Simulation summary

At the rev-vdW-DF2//r2SCAN+rVV10 level, the reaction O-H* + HfCl4 → O-HfCl3* + HCl on monoclinic HfO2(001) (aminated, bridging NH2: 3.8 nm⁻², bridging OH: 3.8 nm⁻²) (slab cell with a surface area of 1.06 nm²) (remark: r2SCAN+rVV10 missed its lab check on barriers; the slab has a lower form) shows an activation barrier relative to the adsorbed state of 1.11 eV and a saddle-point energy relative to the isolated reactants of -0.84 eV.